First-principles data

When the reaction HfCl4 → HfCl3* + Cl* at a full inhibitor layer of 1,2-ethanedithiol (bound by ethanedithiol + OH* → C2H5S2* + H2O; 3.3 per nm²), less one molecule per cell, on amorphous HfO2 with 6.7 OH per nm² (1.19 nm² cell, gas at 10 Pa) is calculated with transition-state theory on HSE06-D3(BJ)//r2SCAN+rVV10 (remark: not checked against measurements; from a constrained structure, not a true saddle; one patch of a glass that a learned potential made; the inhibitors move aside, over an unknown barrier; the product can fall back, so it assumes a further step that takes 1 s; the top may be a constrained point on the way into the layer; with estimated vibrations), the log10 of the site-normalised net rate (s⁻¹) at 150 °C, parallel reactions not considered is 0.8, the log10 of the site-normalised net rate (s⁻¹) at 250 °C, parallel reactions not considered is 0.7 and the log10 of the site-normalised net rate (s⁻¹) at 350 °C, parallel reactions not considered is -0.4.